DFT results

Q: What does B3LYP-D4/C-PCM with 12 explicit outer waters give for [Cu(SO4)2]³⁻ in aqueous solution (linear, singlet, ligand bound by 2 sulfuryl O; ligand, in any protonation state: sulfate)?
A: The mean bond length from Cu to the ligand's sulfuryl O is 1.893 Å, the number of solute–outer water hydrogen bonds with the solute as donor is 0.00 and the number of hydrogen bonds donated to the solute by outer-shell water molecules is 13.